Calculated properties

formula  theory  remark  result
orthorhombic CaTiO3(010) with a tetragonal Ba4Sb2O(001) overlayer  r²SCAN+rVV10 with HSE06 band edges  -  VBM of Ba4Sb2O relative to CaTiO3 3.48 eV; CBM of Ba4Sb2O relative to CaTiO3 0.51 eV
β-Ga1.25Al0.75O3/β-Ga2O3 heterojunction, pseudomorphic on β-Ga2O3(001)  a dielectric-dependent hybrid with spin–orbit coupling  this method failed a lab check: barrier for holes  VBM of β-Ga1.25Al0.75O3 relative to β-Ga2O3 -0.040 eV
I-42d ZnSnAs2(100) on Fm-3m Ba2MgWO6(100)  r²SCAN+rVV10  -  work per unit area to separate the interface into two free surfaces 1.14 J/m2; minimum distance across the interface d_min 1.95 Å; interfacial dipole 2.28 eV
Pm-3m SmRh(111) on P63/mmc WS2(0001)  r²SCAN+rVV10  this method failed a lab check: work of separation  work per unit area to separate the interface into two free surfaces 1.19 J/m2
PbFCl-type NdSF(001)/hexagonal InN(10-10) stack  r²SCAN+rVV10  -  work per unit area to separate the interface into two free surfaces 0.89 J/m2; minimum distance across the interface d_min 2.49 Å; interfacial dipole 1.59 eV
film of orthorhombic PtGe(011) on anosovite-type Ta3N5(001)  r²SCAN+rVV10 with HSE06 band edges  this method failed a lab check: a barrier's change between two metals on one substrate  n-SBH 0.33 eV; p-SBH 1.91 eV
tetragonal Ti5Te4(110)/wurtzite-derived Zn2PN3(100) stack  r²SCAN+rVV10  this method failed a lab check: work of separation  work per unit area to separate the interface into two free surfaces 0.94 J/m2
NaTa0.5Nb0.5O3/K0.5Na0.5Ta0.75Nb0.25O3 on SrTiO3(001)  a dielectric-dependent hybrid with spin–orbit coupling  -  VBM of NaTa0.5Nb0.5O3 relative to K0.5Na0.5Ta0.75Nb0.25O3 -0.121 eV; calculated band gap Eg of NaTa0.5Nb0.5O3 3.915 eV; calculated band gap Eg of K0.5Na0.5Ta0.75Nb0.25O3 3.713 eV
Zr2Si on 6H-SiC(0001)  r²SCAN with HSE06 band edges  this method failed its lab check  n-SBH 1.23 eV; p-SBH 1.68 eV
Be(0001) on Hf-ended HfB2(0001) (aluminium diboride structure)  r²SCAN+rVV10  -  reversible work per unit area to separate the interface into two free surfaces 4.25 J/m2; work of adhesion (limited to the metal's work of cohesion) 3.99 J/m2; equilibrium contact angle 0 deg; equilibrium interfacial distance d0 2.20 Å
V(110) in contact with HfO2(210) (polar orthorhombic hafnia structure)  r²SCAN+rVV10 with HSE06 band edges  -  n-SBH 1.67 eV
PdCu/AlGaN2(000-1)  r²SCAN with HSE06 band edges  this method failed its lab check  n-SBH 2.40 eV; p-SBH 1.79 eV